First-principles data

the (0001) Sc2Te3 surface (R-3c, No. 167) (slab thickness = 13.2 Å) was studied in HISS+SOC, where its CBM depth below vacuum equals 5.00 eV. Within SCAN+rVV10, the (110) CoCuInNb surface (F-43m, No. 216) (slab thickness = 10.8 Å) is found to have a work function of 4.63 eV.